* Rb<sub>2</sub>Cu<sub>3</sub>S<sub>4</sub> (No. 69): WC density of states within about 0.2 eV of the Fermi level 0.904 states/eV per atom
* Cu5Co3 (P-6m2), on the lattice of Cu5Al3: DFT-r2SCAN density of states within about 0.2 eV of the Fermi level 0.654 states/eV per atom, spin polarisation near the Fermi level -56.55 %, largest spin moment on one atom 1.968 μB
* PtInSn (F-43m), +1.2% uniaxial strain along [001]: DFT-PBEsol density of states within about 0.2 eV of the Fermi level 0.316 states/eV per atom, mean Fermi velocity 10.45 10⁵ m/s, energy relative to the unstrained cell 0.921 meV/atom, uniaxial stress, positive in tension 1.128 GPa
* HfTiSi4 (Amm2): DFT-PBE (remark: doubtful: the average over energy may be far from the value at the Fermi level itself, and can even change the other way) density of states within about 0.2 eV of the Fermi level 0.239 states/eV per atom
* 3R-NbS2 (R3m): r2SCAN+rVV10 density of states within about 0.2 eV of the Fermi level 0.867 states/eV per atom, mean Fermi velocity 2.303 10⁵ m/s
* Ti2CuAl (P4/mmm): DFT-r2SCAN density of states within about 0.2 eV of the Fermi level 0.540 states/eV per atom, mean Fermi velocity 4.388 10⁵ m/s, spin polarisation near the Fermi level 12.33 %, largest spin moment on one atom 0.702 μB
* SnSi<sub>3</sub> (No. 115), keeping the GeSi<sub>3</sub> lattice: DFT-PBEsol (remark: doubtful) density of states within about 0.2 eV of the Fermi level 0.032 states/eV per atom
* LaNi<sub>2</sub>Si<sub>2</sub> (No. 139): DFT-PBEsol density of states within about 0.2 eV of the Fermi level 0.759 states/eV per atom